Calculated properties

Mg5VO6 [C2/m, No. 12], S_O (site 2 of 2), 1 in 18 | HSE06 | computed largest eigenvalue gap in the neighborhood of the Fermi level 2.932 eV | computed energy gap between occupied and unoccupied states 2.932 eV | total magnetization of the cell 9 μ_B | largest single-site spin moment (m_max) 2.403 μ_B
Ag3Al [C2/c, No. 15], (001) slab, 9.4 Å film | HSEsol (remark: doubtful) | average DOS within approximately ±0.2 eV of the Fermi level 0.266 states/eV per atom
rutile-type calcium dichloride, In_Ca, 1 in 8 | PBEsol | substitution energy 4.97 eV
Ca3SbBr3 [Pm-3m, No. 221] | PBEsol | median optical transition energy 4.736 eV | Voigt-Reuss-Hill Poisson ratio ν_VRH 0.241 | longitudinal wave velocity of the polycrystalline aggregate 4.082 km s⁻¹ | transverse acoustic velocity v_T in polycrystalline form 2.385 km s⁻¹ | Debye characteristic temperature from elastic data 249.6 K
YFeC [P4_2/mmc, No. 131] | PBEsol | average DOS within approximately ±0.4 eV of the Fermi level 0.765 states/eV per atom | spin polarization P close to the Fermi level -32.92 % | largest single-site spin moment (m_max) 1.218 μ_B
K4MgCdSn2 [P-6m2, No. 187], (11-20) slab, 5.2 Å film | PBEsol | EA 2.23 eV
GaAl4N5 [Immm], (001) surface, 21.7 Å film | LDA | ionization energy 4.84 eV
Sn4PtS8Se2 [Cm], sheet, 2 layers | optB88-vdW | cleavage energy 0.38 J/m2